Relaxed structures from a DFT study of ClF3 adsorbed on a free monolayer of WS2

They can include metastable forms and reference structures, such as a clean host or a free molecule. Learned potentials proposed many of the starting structures, and made any amorphous part.

A slab (ClF3S32W16), relaxed in r2SCAN+rVV10 with the first atom held:
52
Lattice="12.6823 0 0 -6.3411 10.9832 0 0 0 24" pbc="T T F"
S 1.585 0.915 5
S 4.757 0.916 5.002
S 7.927 0.916 5.005
S 11.096 0.915 5.005
S -0.001 3.661 5.01
S 3.172 3.662 5.002
S 6.341 3.662 5.004
S 9.51 3.661 5.004
S -1.585 6.409 4.999
S 1.586 6.409 5.002
S 4.754 6.407 5.004
S 7.924 6.406 5.001
S -3.17 9.154 4.999
S 0.001 9.153 5.003
S 3.171 9.154 5.004
S 6.339 9.153 5.002
W 0.001 1.82 6.568
W 3.17 1.83 6.564
W 6.341 1.831 6.566
W 9.513 1.831 6.568
W -1.594 4.584 6.566
W 1.594 4.582 6.565
W 4.756 4.577 6.567
W 7.925 4.577 6.566
W -3.172 7.324 6.56
W -0.001 7.322 6.566
W 3.17 7.323 6.566
W 6.34 7.323 6.565
W -4.755 10.068 6.561
W -1.586 10.068 6.563
W 1.585 10.068 6.567
W 4.755 10.068 6.567
S 1.591 0.908 8.127
S 4.755 0.915 8.127
S 7.926 0.916 8.129
S 11.096 0.913 8.133
S 0 3.663 8.102
S 3.172 3.659 8.13
S 6.341 3.662 8.129
S 9.509 3.663 8.132
S -1.591 6.416 8.127
S 1.585 6.412 8.131
S 4.756 6.408 8.129
S 7.927 6.41 8.127
S -3.171 9.153 8.125
S -0.002 9.153 8.128
S 3.17 9.153 8.13
S 6.343 9.153 8.127
F 0.514 2.025 10.941
Cl 0.106 3.717 10.892
F -0.3 5.412 10.913
F 0.205 3.756 12.535

A slab (ClF3S32W16), relaxed in r2SCAN+rVV10 with the first atom held:
52
Lattice="12.6823 0 0 -6.3411 10.9832 0 0 0 24" pbc="T T F"
S 1.585 0.915 5
S 4.756 0.915 5.003
S 7.927 0.915 5.006
S 11.096 0.914 5.005
S -0.001 3.66 5.011
S 3.171 3.66 5.003
S 6.34 3.66 5.004
S 9.511 3.66 5.005
S -1.586 6.406 5
S 1.585 6.407 5.003
S 4.754 6.405 5.002
S 7.924 6.404 5
S -3.17 9.153 4.998
S 0.001 9.152 5.003
S 3.17 9.152 5.004
S 6.338 9.151 5
W 0.002 1.82 6.568
W 3.169 1.829 6.566
W 6.34 1.83 6.567
W 9.512 1.83 6.569
W -1.593 4.583 6.568
W 1.592 4.58 6.566
W 4.755 4.575 6.566
W 7.925 4.575 6.566
W -3.172 7.323 6.56
W -0.002 7.321 6.566
W 3.17 7.322 6.566
W 6.34 7.321 6.563
W -4.756 10.066 6.56
W -1.586 10.067 6.564
W 1.585 10.067 6.567
W 4.755 10.066 6.566
S 1.59 0.904 8.127
S 4.755 0.913 8.128
S 7.925 0.914 8.13
S 11.096 0.911 8.132
S 0.001 3.662 8.109
S 3.173 3.659 8.13
S 6.34 3.661 8.129
S 9.508 3.662 8.132
S -1.592 6.416 8.127
S 1.585 6.41 8.13
S 4.756 6.407 8.128
S 7.926 6.409 8.126
S -3.172 9.151 8.124
S -0.002 9.152 8.128
S 3.17 9.151 8.129
S 6.343 9.151 8.126
F 1.39 2.458 10.92
Cl 0.52 3.963 10.882
F -0.328 5.481 10.925
F 0.917 4.186 12.459
